We ran DFT (r2SCAN) on Hf2TaAu (P4/mmm) and found that its interband ε2 (0.5 eV) is 60, its interband ε2 (0.75 eV) is 38, its interband ε2 (1 eV) is 38, its interband ε2 (1.25 eV) is 36, its interband ε2 (1.5 eV) is 28 and its interband ε2 (2 eV) is 17.

We ran DFT (r2SCAN) on Sn2Zn2Mg2Sr (R-3m, no. 166) (remark: metallic, and in good metals electrons carry most of the heat) and found that its bulk over shear modulus is 1.88, its longitudinal sound speed is 3.84 km/s, its transverse sound speed is 2.14 km/s, its mean sound speed is 2.38 km/s, its Debye temperature is 247 K and its minimum lattice thermal conductivity is 0.55 W/(m K).